Simulation summary

H incorporated interstitially at the interface of a commensurate heterostructure of tetragonal MoSi$_2$(110) and Ta-terminated WC-type TaN(0001), 1 solute per 0.71 nm², 4:9 surface unit cell match, twist angle 0.1°, TaN strain 2.8% and 2.5%; r²SCAN (remark: not checked against measurements; an idealized interface, with no sites tried inside the TaN); segregation energy from an interstitial site in bulk MoSi2 (negative if bound) (most stable site) -1.16 eV
interstitial Na in amorphous SiBCN containing 8% H, charge state +1, E$_F$ at midgap, averaged over the lowest-energy site of each cell; r2SCAN+rVV10 on r2SCAN geometries (remark: not checked against measurements; the glass is a bond-switching model; the guest binds to a flaw of the glass in some cells; the glass settled further in some cells); solution energy (against bulk Na) -1.38 eV; solution energy (against a free Na atom) -2.51 eV
H$_2$(ads) on Rh(111) with an initial acetylacetonate coverage of 2.5 per nm², 1.57 nm² cell, acac: acetylacetonate; r2SCAN+rVV10//rev-vdW-DF2 (remark: the same calculation in rev-vdW-DF2 missed its lab check on clean surfaces; the slab's lower magnetic state isn't used); adsorption energy (negative if bound) -0.52 eV
amorphous SiO$_2$ with 4.1 OH/nm², reaction O-H* + Ru(EtCp)2 → O-Ru(EtCp)* + EtCpH (Ru(EtCp)2 = bis(ethylcyclopentadienyl)ruthenium) at a full inhibitor layer of benzotriazole (bound by benzotriazole + OH* → C6H4N3* + H2O; 2.1 per nm²), less one molecule per cell,, lateral cell area: 1.45 nm²; optB88-vdW//r2SCAN+rVV10 (remark: not checked against measurements; one patch of a glass that a learned potential made; the reference layer relaxed to a lower form; the slab has a lower form); transition-state energy (relative to the separated reactants) 0.52 eV; activation barrier (from the adsorbed state) 1.68 eV; reaction energy (from the separated reactants to the adsorbed products) -0.17 eV; reaction energy (from the separated reactants to the separated products) 1.22 eV
clean (110) facet of W, reaction [C5H4N]* + Hf(NEtMe)4 → NEtMe* + [C5H4N]Hf(NEtMe)3* (Hf(NEtMe)4 = tetrakis(ethylmethylamido)hafnium) at a full inhibitor layer of pyridine (bound by pyridine → C5H4N* + ½ H2; 4.7 per nm²), less one molecule per cell,, lateral cell area: 1.48 nm²; r2SCAN+rVV10 (remark: not checked against measurements); reaction energy (from the separated reactants to the adsorbed products) 0.43 eV
a-InGaZnO (In:Ga:Zn = 1:3:2), O atom (bonded to 1 In, 1 Ga and 1 Zn; 3.50 Å from the defect) at interstitial H (charge -1; as a hydroxyl; nearest metals Zn at 2.5 Å, In at 2.7 Å, Ga at 2.8 Å, In at 2.8 Å and In at 3.0 Å); LAK on r2SCAN geometries (remark: such values missed their lab check; a learned potential made the glass; metals trap two of the electrons, and in HSE06 such forms are almost never as stable as charge +1; includes a lasting rearrangement of the glass); quadrupole coupling C_Q of ¹⁷O 4.68 MHz
reaction Ru(Me-amd)(CO)* → Ru(CO)* + Me-amd* on Ru(0001) precovered with 9.8 O per nm², 1.02 nm² cell, Me-amd: N,N'-dimethylacetamidinate; RPBE//rev-vdW-DF2 (remark: DFT didn't follow the whole path; it binds differently on the clean surface); energy of the transition state less that on the clean surface, both relative to the gas 2.78 eV
bare r-TiO$_2$(110) (rutile phase), O atom (in ClMoO2; bonded to Mo, and to Ti of the surface) of the adsorbed product of the step MoO2Cl2 → MoO2Cl* + Cl*, adsorbate coverage of 0.87 per nm²; HSE06 ΔSCF on r2SCAN+rVV10 geometries (remark: not checked against measurements; the product may have lower forms); core-level O 1s binding-energy shift (relative to O bonded to Mo in gaseous MoO2Cl2) -2.07 eV
atomic F adsorbed on fluorinated rutile SnO2(110), with 4.7 terminal F and 4.7 bridging F per nm², 0.78 adsorbates per nm²; r2SCAN+rVV10; shortest bond from adsorbate F to surface Sn 2.04 Å
antipolar o-Hf$_{0.5}$Zr$_{0.5}$O$_2$ (Pbca) with 3.12% Co cation substitution compensated by 1.56% vacancies on the O sublattice, stress-free, Zr$_{16}$Hf$_{15}$CoO$_{63}$ SQS supercell, one configuration; r2SCAN+rVV10; effective coordination number of O 3.4; mean bond length of O 2.136 Å
Si0.5Ge0.5(100)-(2×1), with one H on each dimer atom, etch step (*Ge)2(*SiH)GeF + HF(g) → (*Ge)(*SiH)GeF2 + *GeH (HF breaking the Ge-Ge back bond), 1.22 nm² cell; HSE06-D3(BJ)//r2SCAN+rVV10 (remark: not checked against measurements; one random arrangement of the alloy); adsorption energy before reaction (negative if bound) -0.48 eV; reaction energy (from the separated reactants to the product) 0.16 eV
free pair of neutral iron and palladium atoms, lowest electronic state found, head-on collision, vs. center-of-mass energy; scalar-relativistic PBE0 (remark: not checked against measurements); distance of closest approach (at 1000 eV) 0.603 Å; distance of closest approach (at 3000 eV) 0.4267 Å
antipolar o-HfO$_2$ (Pbca) with 3.12% Mg cation substitution compensated by 1.56% vacancies on the O sublattice, coherent with the (001) plane of the polar phase at +1% biaxial strain, in its own most stable orientation, one SQS supercell (Hf$_{31}$MgO$_{63}$); r2SCAN+rVV10; mean Bader charge of Mg 1.77 e; mean Bader charge of Hf 2.73 e; mean Bader charge of O -1.37 e
gaseous trimethyl(trimethylphosphine)gold (AuMe3(PMe3)), C atom (bonded to 3 H and P; one of 3 alike), isolated molecule; RPBE ΔSCF on r2SCAN+rVV10 geometries (remark: its lab check passed, but lacked some of these elements); core-level C 1s binding energy (from the vacuum level, calibrated to one measured line) 290.75 eV; core-level C 1s binding-energy shift (relative to C bonded to 4 H in gaseous CH4) -0.09 eV
the gas-phase reaction SiH3(OSiH3) → SiH2 + SiH3(OH); ωB97M(2)//PBE0-D3(BJ) (remark: not checked against measurements); activation enthalpy at 298 K (one step) 340.9 kJ/mol
gaseous IrOBr⁺, doublet, cation of: bromooxoiridium; ωB97X-D3(BJ); harmonic wavenumber (mode 1 of 3 in ascending order) 110 cm-1; harmonic wavenumber (mode 2 of 3 in ascending order) 339 cm-1; harmonic wavenumber (mode 3 of 3 in ascending order) 1103 cm-1